Computed values

1. atomic O coadsorbed with Cp on Ir(211) (Cp preadsorbed at 1.6 per nm²), simulation cell of 1.82 nm² in the surface plane: RPBE//rev-vdW-DF2 (remark: the same calculation in rev-vdW-DF2 missed its lab check on clean surfaces) ΔEf [H2O(g)/H2(g) reference] 0.11 eV
2. Ga-on-Al substitution close to the Al2O3/In0.5Ga0.5As(001) interface, In0.5Ga0.5As cation-terminated, 6.0 Å into the amorphous Al2O3 from interface 2, the lower cation-terminated (001) face of In0.5Ga0.5As against Al2O3, at a site bonded to 5 O, Fermi level at the VBM of In0.5Ga0.5As, against α-Ga and fcc Al: HISS (remark: one site in one model; a hybrid's energy for a metal is a doubtful reference; not checked against measurements) formation energy (q = 0) 3.08 eV
3. near-interface V_O, amorphous Al2O3 on 1L WSe2, 3.8 Å from interface 2 on the amorphous Al2O3 side, site bound to 3 Al, Fermi energy at the valence band edge of the WSe2 monolayer, chemical potential from molecular O2: HSE06+D3(BJ) (remark: one site in one model; not checked against measurements) formation energy (q = +1) 4.75 eV
4. CCHCHCHCCHCHC adsorbed on the Pt(111) surface: optB88-vdW//rev-vdW-DF2 (remark: the same calculation in rev-vdW-DF2 missed its lab check) ΔEf [CH4(g)/H2(g) reference] 8.61 eV